First-principles data

Compound  Symmetry  System  Theory  Remark  Formation energy for E_F in the middle of the band gap [eV]
HfS3  P21/m  N on S's site, site 2e at 0.62 0.25 0.83, in the growth that favours it most  r2SCAN+rVV10 with HSE06 band edges  -  2.60
In₂Se₂S  No. 12  Se_In, Wyckoff position 4i (0.12, 0, 0.44), at the chemical potential limit that most favours the defect  r2SCAN+rVV10 with HSE06 band edges  The perfect crystal gains by a distortion that a defect or a carrier set off in another calculation, so it is probably unstable at 0 K, and these numbers are for the undistorted form  0.96